Simulation summary

formula & system & functional & remark & log10 k_des (k_des in s⁻¹) for desorption of the intact molecule at 250 °C \\
\hline
amorphous SiO2 surface with an OH density of 4.1 nm⁻² & MoO2Cl2 adsorbed on a full inhibitor layer of (dimethylamino)dimethyl(3,3,3-trifluoropropyl)silane (bound by SiMe2(C2H4CF3)(NMe2) + H* → SiC5H10F3* + C2H7N; 2.1 per nm²), 1.45 nm² supercell & transition-state theory on r2SCAN+rVV10 & not checked against measurements; one patch of a glass that a learned potential made; the slab has a lower form; with estimated vibrations & 12.5 \\